When the reaction MoO2Cl2 → MoO2Cl* + Cl* at a full inhibitor layer of iodoethane (bound by EtI → C2H5* + I*; 1.7 per nm²) on TiN (100), bare (1.78 nm² cell) is calculated with optB88-vdW//r²SCAN+rVV10 (remark: not checked against measurements), the transition-state energy relative to the separated reactants is -2.89 eV, the activation barrier relative to the adsorbed state is 0.45 eV, the ΔE_TS = E_TS(with inhibitor) − E_TS(without inhibitor), best site on each surface is 0.59 eV and the adsorbed-product state energy with respect to the isolated reactants is -3.14 eV.

When the reaction [C3H7O]* + Hf(NMe2)4 → NMe2* + [C3H7O]Hf(NMe2)3 (Hf(NMe2)4 = tetrakis(dimethylamido)hafnium) at a full inhibitor layer of isopropanol (bound by iPrOH + OH* → C3H7O* + H2O; 5.0 per nm²) on amorphous HfO2 with 6.7 OH/nm² (1.19 nm² cell) is calculated with optB88-vdW//r²SCAN+rVV10 (remark: not checked against measurements; from a constrained structure, not a true saddle; one patch of a glass that a learned potential made; the top may be a constrained point on the way into the layer), the transition-state energy relative to the separated reactants is 1.53 eV.

We ran optB88-vdW//r²SCAN+rVV10 on the reaction SiH3(NSi2H6) → SiH2(NSi2H6)* + H* at a full inhibitor layer of aniline (bound by aniline → C6H6N* + ½ H2; 5.4 per nm²), less one molecule per cell, on bare Cu(111) surface (1.48 nm² cell) (remark: not checked against measurements; an unconfirmed saddle; the top may be a constrained point on the way into the layer) and found that its transition-state energy relative to the separated reactants is 0.53 eV, its activation barrier relative to the adsorbed state is 1.04 eV and its ΔE_TS = E_TS(with inhibitor) − E_TS(without inhibitor), best site on each surface is 0.75 eV.

When the reaction [C2H5O]* + Mo(cht)(CO)3 → [C2H5O]Mo(cht)(CO)2* + CO (Mo(cht)(CO)3 = tricarbonyl(cycloheptatriene)molybdenum) at a full inhibitor layer of ethanol (bound by EtOH → C2H5O* + ½ H2; 6.7 per nm²), less one molecule per cell, on bare W(110) surface (1.48 nm² cell) is calculated with r²SCAN+rVV10 (remark: not checked against measurements; from a constrained structure, not a true saddle; other bonds change too; the reference layer relaxed to a lower form; the top is only an upper limit; the top may be a constrained point on the way into the layer), the transition-state energy relative to the separated reactants is 1.12 eV.

We ran optB88-vdW//r²SCAN+rVV10 on the reaction Ru(acac)3 → Ru(acac)2* + acac* (Ru(acac)3 = tris(acetylacetonato)ruthenium) at a full inhibitor layer of (dimethylamino)trimethylsilane (bound by SiMe3(NMe2) → SiC5H14N* + ½ H2; 1.9 per nm²), less one molecule per cell, on bare Ru(0001) surface (1.57 nm² cell) (remark: not checked against measurements) and found that its transition-state energy relative to the separated reactants is -0.75 eV, its activation barrier relative to the adsorbed state is 0.37 eV, its ΔE_TS = E_TS(with inhibitor) − E_TS(without inhibitor), best site on each surface is 2.16 eV and its adsorbed-product state energy with respect to the isolated reactants is -2.13 eV.

We ran rev-vdW-DF2//r²SCAN+rVV10 on the reaction O-H* + Ru(tmm)(CO)3 → O-Ru(CO)3(tmm·H)* (Ru(tmm)(CO)3 = tricarbonyl(trimethylenemethane)ruthenium) at a full inhibitor layer of phenylphosphonic acid (bound by PhPO3H2 + OH* → PC6H6O3* + H2O; 3.4 per nm²), less one molecule per cell, on amorphous SiO2 with 4.1 OH per nm² (1.45 nm² cell) (remark: not checked against measurements; one patch of a glass that a learned potential made; the slab has a lower form) and found that its transition-state energy relative to the separated reactants is 0.95 eV, its activation barrier relative to the adsorbed state is 1.69 eV, its ΔE_TS = E_TS(with inhibitor) − E_TS(without inhibitor), best site on each surface is 0.72 eV and its adsorbed-product state energy with respect to the isolated reactants is 0.35 eV.